First-principles data

PET-OMat-S (machine-learned potential) run on Sc₃InN₄ (space group C2/c, No. 15) finished: formation energy from the elements = -1.39 eV/atom